First-principles data

r2SCAN predicts that Ti6FeP2 (space group P-62m) has a maximum ρλ over the transport axes of 48.1 ×10⁻¹⁶ Ω m².

r2SCAN gives ScPd8Ga2 (space group C2/m) a maximum ρλ over the transport axes of 20.4 ×10⁻¹⁶ Ω m².

r2SCAN gives Zr4NiZn (space group I422) a maximum ρλ over the transport axes of 14.1 ×10⁻¹⁶ Ω m².

r2SCAN predicts that Sc4SiS2 (space group Cmcm) has a maximum ρλ over the transport axes of 30.2 ×10⁻¹⁶ Ω m².

r2SCAN predicts that Mg8CoAg2 (space group Immm) has a maximum ρλ over the transport axes of 24.7 ×10⁻¹⁶ Ω m².

r2SCAN gives HfZrPdCu (space group Amm2) a maximum ρλ over the transport axes of 21.8 ×10⁻¹⁶ Ω m².

r2SCAN predicts that InTaS2 (space group P-6m2) has a maximum ρλ over the transport axes of 38.0 ×10⁻¹⁶ Ω m².

r2SCAN predicts that MgAu4Zn2In (space group R-3m) has a maximum ρλ over the transport axes of 10.7 ×10⁻¹⁶ Ω m².

r2SCAN gives Ni2RhPt (space group I4/mmm) a maximum ρλ over the transport axes of 6.16 ×10⁻¹⁶ Ω m² and a current spin polarisation P of 8 %.

r2SCAN predicts that Pt9ZnIn2 (space group P4/mmm) has a maximum ρλ over the transport axes of 13.9 ×10⁻¹⁶ Ω m².

r2SCAN predicts that Sc2PtSb (space group Amm2) has a maximum ρλ over the transport axes of 42.3 ×10⁻¹⁶ Ω m².

r2SCAN predicts that LaIr2B2 (space group Fddd) has a maximum ρλ over the transport axes of 23.6 ×10⁻¹⁶ Ω m².